Computed values

formula	space group	method	strong optical absorption onset E_onset at 10 μm⁻¹ [eV]	reflectance at 589 nm [%]	refractive index at a wavelength of 589 nm	extinction coefficient κ (λ = 589 nm)	refractive index at a wavelength of 193 nm	extinction coefficient κ (λ = 193 nm)
ClPPbSr	Pmm2	rVV10	1.630	29.20	3.061	0.896	1.047	1.068
AgBaHfNaS4	P-42c	LAK	3.325	16.97	2.401	0.000	2.102	1.436